According to DFT (r2SCAN), tetragonal cesium lithium fluoride (Cs3Li2F6) (I4/mmm) has a formation energy per atom of -2.7 eV atom⁻¹.
At the DFT (r2SCAN) level, hexagonal Zr2Ir3Ga intermetallic (P63/mmc) shows a formation energy per atom of -0.9 eV atom⁻¹.
According to DFT (r2SCAN), monoclinic Ca2Ir2GaSn3 intermetallic (Cm) has a formation energy per atom of -0.6 eV atom⁻¹.
At the r2SCAN+rVV10 level, monoclinic rubidium dysprosium yttrium sulfide (Rb2DyYS4) (P2/m) shows a formation energy per atom of -2.2 eV atom⁻¹.
At the DFT (r2SCAN) level, orthorhombic SrRhCu intermetallic (Imma) shows a formation energy per atom of -0.2 eV atom⁻¹.
According to r2SCAN+rVV10, triclinic C18H30N4S2 (P-1) has a formation energy per atom of -0.1 eV atom⁻¹.
According to DFT (r2SCAN), triclinic Zn2P4O12·8H2O (P-1) has a formation energy per atom of -1.6 eV atom⁻¹.
At the DFT (r2SCAN) level, monoclinic LaRhAu2 intermetallic (C2/c) shows a formation energy per atom of -0.7 eV atom⁻¹.
According to r2SCAN+rVV10, monoclinic BaTeSe3 (P21/c) has a formation energy per atom of -1.0 eV atom⁻¹.
According to DFT (r2SCAN), hexagonal La6FeSn2 intermetallic (P-62m) has a formation energy per atom of -0.5 eV atom⁻¹.
According to r2SCAN+rVV10, orthorhombic C8H6Br2O (P212121) has a formation energy per atom of -0.1 eV atom⁻¹.
According to r2SCAN+rVV10, tetragonal potassium silver bromide (K4AgBr6) (P4/mnc) has a formation energy per atom of -1.5 eV atom⁻¹.
According to DFT (r2SCAN), tetragonal Sr2Au3InSn4 intermetallic (P-4m2) has a formation energy per atom of -0.5 eV atom⁻¹.
According to DFT (r2SCAN), hexagonal LaCu2In3 intermetallic (P6/mmm) has a formation energy per atom of -0.3 eV atom⁻¹.
At the DFT (r2SCAN) level, rhombohedral Zn3Ga4 intermetallic (R-3) shows a formation energy per atom of 0.2 eV atom⁻¹.
At the DFT (r2SCAN) level, Zr2Rh5Ge (Pbam) shows a formation energy per atom of -0.9 eV atom⁻¹.
According to r2SCAN+rVV10, monoclinic C2H10O3S (P21/c) has a formation energy per atom of -0.6 eV atom⁻¹.
According to DFT (r2SCAN), orthorhombic hafnium platinum silicide (HfPtSi) (Pnma) has a formation energy per atom of -1.2 eV atom⁻¹.
At the DFT (r2SCAN) level, Hf2Zr2C3O (R-3m) shows a formation energy per atom of -1.5 eV atom⁻¹.
According to DFT (r2SCAN), rhombohedral Zn5Al3 intermetallic (R-3m) has a formation energy per atom of 0.0 eV atom⁻¹.
At the r2SCAN+rVV10 level, monoclinic platinum rhodium telluride (PtRhTe4) (P2/m) shows a formation energy per atom of -0.5 eV atom⁻¹.
At the r2SCAN+rVV10 level, tetragonal K4NaCuO2S (P4/mmm) shows a formation energy per atom of -1.2 eV atom⁻¹.
At the DFT (r2SCAN) level, rhombohedral Sc4Pd2Al intermetallic (R-3m) shows a formation energy per atom of -0.6 eV atom⁻¹.
According to DFT (r2SCAN), Sc4Ni3Al16 (P4/mmm) has a formation energy per atom of -0.5 eV atom⁻¹.